Calculations on H_i at the 30° As-core Shockley partial in AlAs [No. 216] (Burgers vector 1/6⟨112⟩, line along ⟨110⟩, glide plane (111), core structure: glide set, with its core atoms paired along the line, one defect per 16.1 Å of line) with HSE06 on r2SCAN geometries (remark: the same calculation in r2SCAN missed its lab check in Si; includes the potential of a charged line, which depends on the cell) yield a binding energy to the dislocation (positive if they attract, Fermi level 0.68 eV above the valence band) of 0.65 eV and a binding energy to the dislocation (positive if they attract, Fermi level 1.34 eV above the valence band) of 1.37 eV.

Calculations on an O atom (bonded to 2 In and 2 Ga; 2.40 Å from the defect) at an O vacancy holding one H (charge +1; as H on metal; the missing O was bonded to 4 Ga; nearest metals Ga at 1.9 Å, Ga at 2.2 Å, Ga at 2.3 Å, Ga at 2.5 Å and Ga at 3.3 Å) in amorphous In-Ga-O with In:Ga = 1:5 with r2SCAN (remark: such values missed their lab check; a learned potential made the glass) yield a quadrupole coupling C_Q of ¹⁷O of -3.85 MHz and a field-gradient asymmetry η of 0.82.

With PBEsol ΔSCF on r2SCAN+rVV10 geometries, we obtain for a Zr atom (in C6H18N3Zr; bonded to 3 N, and to 3 O of the surface) of the adsorbed product of the step O-H* + Zr(NMe2)4 → O-Zr(NMe2)3* + HNMe2 on hydroxylated anatase TiO2(001) surface (4.7 terminal OH/nm²) (adsorption density 0.78 nm⁻²) (remark: its lab check passed, but had no case like this; the real surface's full reconstruction is left out; its calibration, in a metal, may not carry over; the product may have lower forms; less sure for a transition metal in a compound) a core-level Zr 3d5/2 binding energy (from the vacuum level of the adsorbate-free surface, calibrated to one measured line) of 186.27 eV.

Calculations on the H_{i}–As_{Ga} pair in ZB GaAs (charge 0, spin 1/2, about C3v symmetry, nucleus: As with 3 Ga at 2.43 Å, 4.06 Å from the atom with the most spin) with PBEsol on HSE06 geometries (remark: this charge is never the stable one) yield a net spin on the atom (in its Voronoi cell) of 0.074 electrons.

With RPBE//rev-vdW-DF2, we obtain for the reaction acac* → CH3C(CH)O* + CH3CO* on Ir(100) (acac: acetylacetonate) (remark: not checked against measurements) a reaction energy (each species adsorbed separately) of -0.70 eV.

Calculations on polar orthorhombic (Pca21) Hf0.5Zr0.5O2 with Y on 6.25% of the cation sites and P on 6.25% of the cation sites (stress-free, one quasi-random Hf14Zr14Y2P2O64 cell, single domain, axis 1 the long one and 3 along the polarization as counted from fluorite) with r2SCAN (remark: not checked against measurements) yield a piezoelectric constant d31 of -4.6 pm/V, a piezoelectric constant d32 of -4.4 pm/V, a piezoelectric constant d15 of -1.5 pm/V and a piezoelectric constant d24 of 9.2 pm/V.

With rev-vdW-DF2//r2SCAN+rVV10, we obtain for the reaction Si-H* + Ti(OMe)4 → Si-Ti(OMe)3* + MeOH (ligand exchange on a hydrogen-ended surface) on H-terminated Si(100)-(2×1) with one H per dimer atom (1.18 nm² supercell) (remark: not checked against measurements) an adsorption energy before reaction (negative if bound) of -0.51 eV, a reaction energy (from the separated reactants to the separated products) of 0.59 eV, a reaction energy (from the separated reactants to the adsorbed products, before desorption) of 0.01 eV and a desorption energy of the gaseous product of 0.58 eV.

With r2SCAN, we obtain for an O atom (bonded to 2 In and 2 Zn at 1.91 to 2.26 Å) in amorphous In-Zn-O with In:Zn = 2:1 (sample 3, generated by quenching, no defect introduced) (remark: such values missed their lab check; a learned potential made the glass) a quadrupole coupling C_Q of ¹⁷O of 2.06 MHz and a field-gradient asymmetry η of 0.32.

Calculations on the gas-phase ligand exchange Pt(CH3)3Cp + Zn(C2H5)2 → Pt(C2H5)(CH3)2Cp + Zn(C2H5)(CH3) with r2SCAN-D4//ωB97X-D3(BJ) (remark: not checked against measurements) yield a reaction enthalpy at 298 K of -22.6 kJ/mol.

Calculations on the point defect Ar_{i} in Pd [No. 225] (Ar_Pd plus the displaced Pd atom, 1 bar Ar atmosphere, compound formation excluded) with RPBE on rescaled r2SCAN geometries (remark: not checked against measurements; run without spin, though r2SCAN would give the crystal moments; the small cell strains the interstitial, raising its energy) yield a log10 of the solubility in Ar atoms per host atom (100 °C) of -116.4, a log10 of the solubility in Ar atoms per host atom (400 °C) of -66.8 and a log10 of the solubility in Ar atoms per host atom (800 °C) of -43.8.

With transition-state theory with Eckart tunneling on r2SCAN-D4//ωB97X-D3(BJ), we obtain for the gas-phase abstraction by CH3 from Cu(N,N'-dimethylacetamidinate), giving Cu(CH3NC(CH3)NCH2) + CH4 (Me-amd: N,N'-dimethylacetamidinate) (remark: not checked against measurements; overstated, as the saddle lies below the reactants) a log10 of the rate constant in cm³ molecule⁻¹ s⁻¹ (100 °C, high-pressure limit) of -9.2, a log10 of the rate constant in cm³ molecule⁻¹ s⁻¹ (200 °C, high-pressure limit) of -9.2, a log10 of the rate constant in cm³ molecule⁻¹ s⁻¹ (300 °C, high-pressure limit) of -9.1 and a log10 of the rate constant in cm³ molecule⁻¹ s⁻¹ (400 °C, high-pressure limit) of -9.1.

Calculations on an ordered monolayer of the phosphonic acid C18H39O3P (R-PO(OH)2 → RPO3H* + ½ H2, R = octadecyl) on Ni(111) (clean surface) (4.81 molecules/nm², 1 per cell) with rev-vdW-DF2 (remark: not checked against measurements) yield a reaction energy per molecule (from the uncoated surface and the gas, negative if favourable) of -2.85 eV, a reaction energy per area (from the uncoated surface and the gas, negative if favourable) of -13.7 eV/nm² and a work function of the uncoated surface of 5.37 eV.

Calculations on the point defect As_{Se} in ordered Mg0.125Zn0.875Se [No. 216] (ordered alloy, 16e, Zn×4 at 2.47 Å on average, optimal growth conditions for the defect, Δμ_As = -0.22 eV, Δμ_Se = -1.48 eV (elemental reference)) with r2SCAN with HSE06 band edges (remark: the defect may not keep this charge in a larger cell; not checked against measurements) yield a formation energy with Fermi level at valence band top (charge +2) of 0.98 eV.

Calculations on a C atom (in C6H18HfN3; bonded to 3 H and N; C-N 1.45 Å) of reacted HfCp(NMe2)3 (split into C6H18HfN3 (on Si and Ti) and C5H5 (on Ti)) on bare C54-TiSi2(001) (coverage 0.64 per nm²) with r2SCAN ΔSCF on r2SCAN+rVV10 geometries (remark: not checked against measurements; the thin slab distorts; the surface is metastable, as it has a lower form; other products may be lower; the hole is probably overscreened in this small cell; a charge-transfer final state, so the main line may lie higher) yield a core-level C 1s binding-energy shift (relative to C bonded to 3 H and N in gaseous HfCp(NMe2)3, after adding the adsorbate-free surface's work function) of -0.62 eV and a final-state (screening) part of the C 1s shift (relative to C bonded to 3 H and N in gaseous HfCp(NMe2)3, after adding the adsorbate-free surface's work function) of -1.81 eV.

Calculations on the dissociation of adsorbed H2O into adsorbed OH and H on Ru(10-15) with 1.8 preadsorbed ethylbenzene molecules per nm² (1.69 nm² cell, PhEt: ethylbenzene) with r2SCAN+rVV10//rev-vdW-DF2 (remark: not checked against measurements) yield a reaction energy (each species adsorbed separately) of -0.99 eV.

Calculations on electron-impact cracking of TaCl5(AsH3) gas to TaCl5⁺ + AsH3 + 2e⁻ with CCSD(T)//ωB97X-D3(BJ) (remark: not checked against measurements) yield a thermochemical threshold energy at 0 K of 10.81 eV.